Crystal & Space group & Method & Remark & Result \\
\hline
RhPtBe$_4$ & F222 & r²SCAN & - & calculated density 9.12 g/cm3; energy relative to competing phases 18 meV per atom; cohesive energy 5.00 eV/atom; electronic density of states at the Fermi level N(E$_F$) 0.22 per eV per atom \\
Mo$_x$W$_{1-x}$Te$_2$ (x = 0.75)/MoSe$_2$ van der Waals heterostructure & - & HSE06 with r²SCAN's spin-orbit shift & - & theoretical bandgap of MoSe$_2$ 1.79 eV; theoretical bandgap of Mo$_{0.75}$W$_{0.25}$Te$_2$ 1.33 eV \\
LiBr(100)/Bi$_2$TeO$_5$(100) & - & r²SCAN+rVV10 & - & work of separation 0.443 J m⁻²; shortest distance across the interface 1.99 angstrom; interfacial dipole 0.970 eV \\
RbNdS$_2$(0001) on a RbHoSe$_2$(0001) substrate, fit 2 & - & r²SCAN+rVV10 with HSE06 band edges & 4f levels left out & VBM of RbNdS$_2$ relative to RbHoSe$_2$ -0.740 eV; CBM of RbNdS$_2$ relative to RbHoSe$_2$ -0.229 eV \\
Ti$_6$Ge$_2$Si & P$\bar{6}$2m & r²SCAN & - & atomic volume 16.1 Å3/atom \\
P3221 SiO2(10-10) on P63mc AlN(10-10), fit 2 & - & r²SCAN+rVV10 with HSE06 band edges & - & VBM of SiO$_2$ relative to AlN -2.17 eV; CBM of SiO$_2$ relative to AlN 0.0531 eV \\
PbClF(001)/orthorhombic BaTiO$_3$(100) & - & r²SCAN+rVV10 & - & work of separation 0.699 J m⁻²; shortest distance across the interface 2.61 angstrom; interfacial dipole -0.537 eV \\
MgAu(110)/Co$_2$MnSi(110) & - & r²SCAN+rVV10 & - & work of separation 2.61 J m⁻²; shortest distance across the interface 2.66 angstrom; contact potential difference Φ(MgAu) − Φ(Co$_2$MnSi) -0.589 eV \\
SrF$_2$(111) on a PbF$_2$(111) substrate & - & r²SCAN+rVV10 with HSE06 band edges & - & VBM of SrF$_2$ relative to PbF$_2$ -2.15 eV; CBM of SrF$_2$ relative to PbF$_2$ 1.50 eV \\
TbZn(100)/InTaO$_4$(010) & - & r²SCAN+rVV10 & this method failed a lab check: work of separation & work of separation 3.04 J m⁻² \\
YAlO$_3$(001) on a ScAlO$_3$(001) substrate, fit 2 & - & r²SCAN+rVV10 with HSE06 band edges & - & VBM of YAlO$_3$ relative to ScAlO$_3$ -0.424 eV; CBM of YAlO$_3$ relative to ScAlO$_3$ 0.396 eV \\
Hf$_2$PtBe$_3$ & P6$_3$/mmc & PBEsol & - & atomic volume 13.5 Å3/atom \\